rhombohedral CaAgSeI in R-3m, rhombohedral; r²SCAN+rVV10; monolayer electron affinity: 4.22 eV; layer thickness d (between outermost atomic centres): 10.65 angstrom; monolayer strain on release from the crystal: 0.0 %; layer-to-layer distance in the crystal: 14.13 angstrom; shortest interlayer contact: 4.29 angstrom
orthorhombic LiSiB6 (110) in Cmce, orthorhombic, B-terminated, with B and LiSiB4 beneath; r2SCAN meta-GGA; γ_surf: 2.49 J m⁻²
orthorhombic MgCuP in Pnma, orthorhombic, point defect P_i; r²SCAN with HSE06 band edges; E(0/-1) - E_VBM: 0.01 eV; E_CBM - E(0/-1): 0.48 eV
Ba3Mn2IrO9 in R-3m, (10-11) surface, ending in Ba over O, from the bulk band edges; HSE06 hybrid DFT; electron affinity: 2.99 eV
chalcopyrite MgSnAs2, point defect As_Sn, Δμ at the growth limit of lowest defect ΔHf; r²SCAN+rVV10 with HSE06 band edges; defect formation energy with EF halfway between the VBM and CBM: 1.09 eV
cubic TiV2O4 (100) in Fd-3m, cubic, terminated by half a plane of V2O4, with Ti beneath, from the bulk band edges; HSE06 hybrid DFT; valence band maximum below the vacuum level: 4.99 eV
Lu2RuTiO7 in Fd-3m, random alloy; r2SCAN meta-GGA; average magnitude of the local Ru spin moment (atomic spheres): 1.18 μ_B
monoclinic Dy(IO3)3 (dysprosium iodate) in P21/c, monoclinic, point defect Mg_Dy; r²SCAN with HSE06 band edges (remark: further charges may be stable); 0–0 transition energy for electron capture starting from charge state 0: 3.62 eV; lattice relaxation energy for electron capture by the 0 charge state: 1.49 eV; average phonon energy for electron capture in charge state 0: 45 meV; Huang–Rhys factor (lower bound) for electron capture in the 0 charge state: 33.2; classical energy barrier to non-radiative electron capture by the defect in charge state 0: 0.76 eV; luminescence band maximum for radiative capture of an electron by the defect with charge 0: 2.13 eV
triclinic Ba3Al4O9 in P-1, triclinic, point defect V_O, 2i position, fractional coordinates 0.04, 0.79, 0.37; DD-RSH-CAM (remark: further charges may be stable); E(+2/+1) - E_VBM: 4.79 eV; E_CBM - E(+2/+1): 2.68 eV; E(+1/0) - E_VBM: 4.98 eV; E_CBM - E(+1/0): 2.49 eV
HfO2 in Pca21, Al on Hf's site next to Si on Hf's site; HSE06 hybrid DFT (remark: the host may rearrange around Al_Hf–Si_Hf(+2); another spin is within 0.1 eV); net magnetic moment of the defect with charge +2: 3 μ_B
full-Heusler Co2VSi (110), Co2VSi-terminated, with Co2VSi beneath; r2SCAN meta-GGA; local magnetic moment of the topmost Co atoms: 0.40 μ_B; local magnetic moment of the topmost V atoms: 1.32 μ_B
monoclinic HfZrO4 (HZO) in Pc, monoclinic, H_i-V_Zr associate, ordered alloy; r2SCAN meta-GGA; E(-1/-3) - E_VBM: 0.82 eV
tetragonal Li2CN2 (lithium cyanamide) in I4/mmm, tetragonal, point defect N_i; r²SCAN with HSE06 band edges; emission linewidth at room temperature for hole capture by the 0 charge state: 0.84 eV
orthorhombic Ge2ON2 in Cmc21, orthorhombic, point defect Sb_Ge; r²SCAN with HSE06 band edges; unpaired electron count at charge +1: 0.00; unpaired electron count at charge 0: 1; unpaired electron count at charge -1: 0.00
Al0.5Hf0.5B2 in P6/mmm, random alloy; r2SCAN meta-GGA; mixing energy: 79.4 meV atom⁻¹; interaction parameter Ω: 0.953 eV per shared site; mass density: 7.42 g/cm3; V/V_Vegard − 1: 1.5 %
BiZn2VO6 in P-1, Bi vacancy; r²SCAN with HSE06 band edges; emission FWHM at room temperature for electron capture in charge state -2: 0.61 eV
tetragonal Ta2Ge (101) in I4/mcm, tetragonal, Ta-terminated, with Ge beneath; r2SCAN meta-GGA; work function φ: 4.06 eV
monoclinic InF2 (111) in C2/c, monoclinic, F-terminated, with F beneath; r2SCAN meta-GGA; γ_surf: 0.36 J m⁻²
YFe2O4 in R-3m, (10-17) surface, ending in O over half a plane of Fe and O; r2SCAN meta-GGA; work function φ: 4.09 eV
fluorite-type barium fluoride, point defect Sc_Ba, Δμ at the growth limit of lowest defect ΔHf; r²SCAN with HSE06 band edges (remark: further charges may be stable); defect formation energy with EF halfway between the VBM and CBM: -1.45 eV
MgRhF6 in R-3, (10-11) surface, ending in half a plane of Mg over F; r2SCAN meta-GGA; local magnetic moment of the topmost Rh atoms: 0.53 μ_B
monoclinic RbBSe3 in P21/c, monoclinic, point defect N_Se, 4e site at (0.04, 0.69, 0.86), most favorable growth conditions for the defect; r²SCAN+rVV10 with HSE06 band edges; defect formation energy with EF halfway between the VBM and CBM: 2.63 eV
monoclinic C6H8KN5O2 (10-1) in C2/c, monoclinic, terminated by half a plane of K, with 2 H beneath, from the bulk band edges; r²SCAN+rVV10; valence band maximum below the vacuum level: 5.83 eV
Ge2SiS4 in P21/c, interstitial H, in the growth that favours it most; r²SCAN+rVV10 with HSE06 band edges; defect formation energy with EF halfway between the VBM and CBM: 1.35 eV
CsCl-type HoAu (111), Au-terminated, with Ho beneath; r2SCAN meta-GGA; work function φ: 3.55 eV
Ba2Hf3O8 in C2/m, interstitial Hf; DD-RSH-CAM; E(+4/+3) - E_VBM: 5.06 eV; E_CBM - E(+4/+3): 2.21 eV; E(+3/+2) - E_VBM: 6.24 eV; E_CBM - E(+3/+2): 1.02 eV
stannite copper cadmium tin selenide; r2SCAN meta-GGA; nearest-neighbour bond length d(Cu–Se): 2.42 angstrom; nearest-neighbour bond length d(Sn–Se): 2.58 angstrom; nearest-neighbour bond length d(Cd–Se): 2.66 angstrom
orthorhombic Nb3B3C in Cmcm, orthorhombic; r2SCAN meta-GGA; nearest-neighbour spacing d(B–B): 1.80 angstrom; nearest-neighbour bond length d(Nb–C): 2.13 angstrom; nearest-neighbour bond length d(Nb–B): 2.35 angstrom
beta-gallium oxide, In_Ga-C_O associate; r2SCAN meta-GGA (remark: the host may rearrange around C_O–In_Ga(+2)); E(+3/+2) - E_VBM: 1.20 eV; E(+2/0) - E_VBM: 1.44 eV
orthorhombic C2H2AgClN2S2 in P212121, orthorhombic; r²SCAN+rVV10; layer thickness d (between outermost atomic centres): 8.42 angstrom; layer-to-layer distance in the crystal: 9.25 angstrom; shortest interlayer contact: 2.61 angstrom
rhombohedral FeIn(BO3)2 (01-12) in R-3, rhombohedral, terminated by half a plane of B2O2, with 2 O beneath, from the bulk band edges; HSE06 hybrid DFT; electron affinity: 4.99 eV
Ba3Si2As4 in C2/c, (11-1) surface, ending in Ba over As, from the bulk band edges; HSE06 hybrid DFT; valence band maximum below the vacuum level: 2.59 eV